HSE06 gives Na$_3$Mn$_2$BiO$_6$ (No. 12) (at 10 GPa) a calculated E$_{gap}$ of 2.33 eV. LAK predicts that body-centered cubic palladium has a calculated E$_{gap}$ of 0.00 eV. Experiment gives Pd (phase not stated) a band gap of 0 eV (a metal, no gap). GW (G0W0 from HSE06) gives Ga$_4$BSbAs$_4$ (No. 44) a calculated E$_{gap}$ of 0.87 eV. PBEsol predicts that Cd$_3$MnS$_3$Se (No. 38) ((001)-plane biaxial strain: +2%, cell clamped out of plane) has a calculated E$_{gap}$ of 0.44 eV. PBEsol predicts that LaPtSn$_2$ (No. 11) has a calculated E$_{gap}$ of 0.00 eV. GW (G0W0 from r2SCAN) gives Ga$_3$Al$_2$P$_4$Sb (No. 44) (+4.5% equibiaxial strain in (001)) a calculated E$_{gap}$ of 1.34 eV. PBEsol+DMFT predicts that Zr$_2$OsCo (No. 166) (-1.5% equibiaxial strain in (110)) (remark: not the ground state) has a calculated E$_{gap}$ of 0.00 eV. LDA predicts that TiPt$_4$Cu (No. 216) has a calculated E$_{gap}$ of 0.00 eV.